When CoNi3Al4 (space group R-3m) is calculated with RPBE, the electronic density of states near the Fermi level (within about 0.4 eV) is 0.519 states/eV per atom.